AuAgC4N4 [P2/c] by hybrid DFT (HSE06) → calculated minimum direct band gap 4.024 eV
Co1 Ir1 La1 O6 [P312, No. 149] by GAM → net magnetic moment μ 0.33 Bohr magnetons per atom
Cs2 I3 Tl1 [Immm, No. 71] by DFT (PBEsol) → CBM effective mass 0.50 m₀
Re1 Se2 Te2 V1 [P-6m2, No. 187] by DFT (LDA) → net magnetic moment μ 0.12 Bohr magnetons per atom
Ge1 Sn1 [P2_1, No. 4] by SCAN → volume per atom 25.8 A^3/atom
Cd1 Ir1 Li2 [I4/mmm, No. 139] by DFT (r2SCAN) → ρ_calc 9.042 g/cm³, lattice parameter a 3.940 Å, average distance from the Cd site to its 12 nearest neighbors 2.746 Å
Al2 As3 Ga1 [P3m1, No. 156], +2.4% (0001) biaxial strain by hybrid DFT (HSE06) → calculated VBM–CBM gap 1.59 eV
Nb1 Ni2 Si1 [Fm-3m, No. 225] by SevenNet-0 (machine-learned potential) (remark: without LO-TO splitting) → highest-frequency Γ mode without LO–TO splitting 249 1/cm
B4 Nb3 Ti1 [Pmm2, No. 25] by DFT (PBEsol) (remark: without LO-TO splitting) → highest-frequency Γ mode without LO–TO splitting 673 1/cm
HgZn3S4 [P3m1], +2% biaxial strain in the (0001) plane, other dimensions held by DFT (r2SCAN) (remark: without LO-TO splitting) → highest-frequency Γ mode without LO–TO splitting 324 1/cm
WRu6Ti5 [Cmmm], on the lattice of WRu6Al5 by optB86b-vdW → calculated VBM–CBM gap 0.00 eV
Ge1 Ni6 Ti1 [P4/mmm, No. 123] by DFT (PBEsol) → lowest optical-branch frequency at the BZ center (negative for an imaginary mode) 149.0 1/cm